Calculated properties

chalcopyrite-type LiPN2 was studied in HSE06 hybrid DFT, where its theoretical least direct gap equals 6.06 eV, its density equals 2.96 g/cm³ and its energy above competing phases equals -210 meV/atom.

Within a learned potential, at 300 K with vibrations, on a structure that the potential relaxed and DFT didn't, NiMn5N5 in P4/mmm is found to have a volume at 300 K with vibrations by a learned potential of 9.57 Å³ per atom.

Within r2SCAN meta-GGA, Mg13Se7S6 in R-3 is found to have a magnetic moment of 0.00 μB per atom.

Sn11GeSe24 in P-3m1 was studied in r2SCAN meta-GGA, where its density equals 5.61 g/cm³, its energy above competing phases equals 24 meV/atom and its cohesive energy equals 3.18 eV/atom.

Within r2SCAN meta-GGA, Hf3TaN4 in Pm-3m is found to have a shear modulus of 160 GPa and a Young's modulus of 406 GPa.

CaNb2O4 in Pbcm was studied in an independent-particle absorption spectrum (r2SCAN, shifted to HSE06's gap), where its theoretical height of the onset of absorption above the band gap equals 0.21 eV, its birefringence at 589 nm equals 1.278 and its refractive index at 589 nm equals 3.09.

Hf2ZnSi2As2 in P-4m2 (spin-orbit: if heavy) was studied in the bands' velocities (r2SCAN, with PBEsol's spin-orbit correction), where its plasma energy in r2SCAN, with any correction for spin-orbit coupling equals 3.42 eV.

Within a model fitted to full electron-phonon transport (PBEsol, on bands fitted to HSE06's, with spin-orbit coupling), GeSi in R-3m is found to have a best power factor with holes, as a mean over directions, by a model fitted to full matrix elements of 43 μW/(cm K²).

Within r2SCAN meta-GGA, Nd2Zn5Ge3 in Amm2 is found to have a formation energy of -0.49 eV per atom.

Within r2SCAN meta-GGA, the (021) surface of yttrium titanium tantalate (YTiTaO6) in P2/m is found to have a surface energy of 0.89 J/m².

Within r2SCAN meta-GGA, V3Co2PN in P3m1 is found to have a shear modulus of 53 GPa and a Young's modulus of 144 GPa.

Within r2SCAN+U, VO2F in Cmcm is found to have an electronic permittivity of 3.83, a lowest optical vibration of 26 cm⁻¹, a highest vibration at Γ, with the longitudinal shift of 1142 cm⁻¹, a largest principal refractive index of 2.40 and a largest principal Born charge of V of 8.11 e.

The (10-14) surface of CdAlGe3Si3AsS in R3m was studied in r2SCAN meta-GGA (remark: may be polar), where its surface energy equals 1.07 J/m².

Within r2SCAN meta-GGA, the (30-31) surface of RbAg2Au3 in P6/mmm is found to have a work function of 3.65 eV.

Zr3C2N in P-3m1 was studied in r2SCAN meta-GGA, where its phonon-limited resistivity at 300 K along the best direction in r2SCAN equals 10.50 μΩ cm, its ratio of the highest to the lowest resistivity by direction in r2SCAN equals 1.72, its phonon-limited resistivity at 77 K by Ziman's formula in r2SCAN equals 0.70 μΩ cm, its rise of the phonon-limited resistivity with temperature at 300 K equals 0.496 % per K, its Drude lifetime of the electrons at 300 K in r2SCAN equals 15.1 fs and its plasma energy in r2SCAN equals 5.16 eV.

Within HSE06 hybrid DFT, ScInSe2 in R-3m is found to have a magnetic moment of 0.00 μB per atom.

Experiment gives Na3NbO4 (C2/m) a density of 3.84 g/cm³ (form A, monoclinic, X-ray density, Z = 8, X-ray powder diffraction). sodium orthoniobate (Na3NbO4) in C2/m was studied in r2SCAN+rVV10, where its density equals 3.93 g/cm³, its energy above competing phases equals -113 meV/atom and its cohesive energy equals 5.17 eV/atom.

Within r2SCAN meta-GGA, Mg4RhPd in F-43m is found to have a shear modulus of 37 GPa and a Young's modulus of 96 GPa.

Sc6SiS5 in C2/m was studied in r2SCAN meta-GGA, where its formation energy equals -1.92 eV per atom.

LiAlW7Si13N28 in R3 was studied in r2SCAN meta-GGA, where its shear modulus equals 65 GPa and its Young's modulus equals 162 GPa.

YWB4 in Cmmm was studied in r2SCAN+rVV10, where its magnetic moment equals 0.00 μB per atom.

barium diselenide (BaSe2) in C2/c was studied in r2SCANh, where its theoretical band gap equals 1.69 eV.

CoGaGe in F-43m was studied in r2SCAN, from the optical spectrum, where its plasma energy of the free electrons equals 6.74 eV.

Within r2SCAN meta-GGA, MnNiZn in Cmcm is found to have a bulk modulus of 135 GPa.